DFT results

Formula; Space group; Functional; Bulk modulus [GPa]
WRbO3; Pm-3m, cubic; PBEsol; 217
AgCdGaTe3; Cm; r2SCAN+rVV10; 46
HfY8N8F2; C2/m, monoclinic; r2SCAN+rVV10; 152
CaIn2S4; Cccm; r2SCAN+rVV10; 43
YBiAl2O6; R3; r²SCAN; 164
Sr4YBi2AlO12; P-1; r2SCAN+rVV10; 140
CdHgTe2; I-42m, tetragonal; r2SCAN+rVV10; 18
RbMo2O6; Cmmm; r²SCAN; 103